Computed values

BaBiO6ScSr (R3) by LDA (remark: doubtful: it includes the strain energy of another functional's geometry) → energy of mixing from Ba2ScBiO6 and Sr2ScBiO6 in the R-3 structure 10.70 meV/atom